Computed values

Formula, Space group, Functional, Isotropic shear modulus μ (Hill approximation) [GPa], Young's modulus (Voigt–Reuss–Hill average) [GPa], Poisson's ratio (Voigt–Reuss–Hill average), Polycrystalline P-wave velocity [km/s], "Speed of sound (shear waves, polycrystal) [km/s]", Θ_D (elastic) [K]
Ir2CuZn4, Cmmm, SevenNet-l3i5 (machine-learned potential), 54.82, 147.8, 0.348, 4.588, 2.217, 300.2